compound & space group & system & theory & remark & result \\
\hline
rhombohedral As2 In5 N2 P1 & R3m & - & PET-OMat-S (machine-learned potential) & - & lowest optical-branch frequency at the BZ center (negative for an imaginary mode) 32.01 cm^-1 \\
Cd2ZnSeTe2 & P3m1 & - & DFT-r2SCAN & - & average electron effective mass 0.10 m0 \\
orthorhombic Al1 Lu1 O8 Ta2 & Cmmm & - & DFT-r2SCAN & doubtful & average electron effective mass 1.32 m0 \\
trigonal Cd2 Ra1 Sb2 & P$\bar{3}$m1 & at 4 GPa & PET-MAD-S 1.6 (machine-learned potential) & without LO-TO splitting & highest Γ-point phonon frequency 156 cm^-1 \\
tetragonal Ag1 In1 Si1 Te4 & I$\bar{4}$ & - & DFT-r2SCAN & - & lowest optical-branch frequency at the BZ center (negative for an imaginary mode) 42.17 cm^-1; κ$_{lat}$ ⊥ c at 300 K 2.187 W m-1 K-1 \\
orthorhombic Ba1 Mg1 Sr2 Te4 & Cmmm & - & DFT-PBEsol & - & v$_t$ (polycrystal) 1.998 km/s; θ$_D$ from elastic constants 202.9 K \\
D022 Pd$_3$In & - & +2.25% uniaxial strain along [110] & PET-OMat-S (machine-learned potential) & - & lowest optical-branch frequency at the BZ center (negative for an imaginary mode) 121.8 cm^-1 \\
BaYSe2F & P4/mmm & - & AM05 & - & hole effective mass m$_h$* harmonically averaged over directions 0.434 m0 \\
rhombohedral Cl6 Sn1 Zr1 & R$\bar{3}$ & +0.8% uniaxial strain along [0001] & SOGGA & without LO-TO splitting & highest Γ-point phonon frequency 322 cm^-1 \\
rhombohedral Ag2 Cl6 Sn1 Sr1 & R3 & - & DFT-r2SCAN & - & D$_{calc}$ 3.803 g/cc; average nearest-neighbor distance ⟨d$_{NN}$⟩ 2.716 Å; lattice parameter a 7.152 Å; cell parameter along the c axis 18.77 Å; mean Sr-site bond distance (CN = 6) 2.915 Å \\
La6Sb2AsTe3 & C2/m & - & N12 & - & formation energy from the elements -1.42 eV/atom \\
Be2CdZnTe4 & I-4 & - & DFT-HSE06 & - & calculated E$_g$ (direct) 2.859 eV \\
monoclinic Al1 Ca2 Zn3 & Cm & - & PET-OMAD-S (machine-learned potential) & - & formation energy from the elements -0.30 eV/atom \\
ZrFe5 & F-43m & at 5 GPa & HISS & - & magnetic moment 2.02 μB per atom \\
tetragonal Ag1 Al3 Ti4 & I4/mmm & - & DFT-HSE06 & - & formation energy from the elements -0.30 eV/atom \\
rhombohedral ordered CdS$_{0.2}$Se$_{0.2}$Te$_{0.6}$ & R3m & +0.8% uniaxial strain along [0001] & DFT-HSE06 & without LO-TO splitting & highest Γ-point phonon frequency 269 cm^-1 \\